First-principles data

(211) twin boundary in θ-CuAl2 with Ta at the Cu site, with 1.36 solute atoms per square nanometre / RPBE (remark: not checked against measurements; may include another fault beside the boundary; a lower, rearranged form isn't counted) / segregation energy from the same sort of site in bulk CuAl2 (negative if bound) (most stable site) -0.75 eV